Mo(110) + 0.9 Cl nm⁻² (terrace), etch step *MoO2Cl + *Cl → MoO2Cl2(g) (the Mo is an adatom, and takes Cl from the terrace), surface unit cell of 1.12 nm²
functional: r²SCAN+rVV10
Bader charge of the reacting Cl atom at the transition state: -0.65 e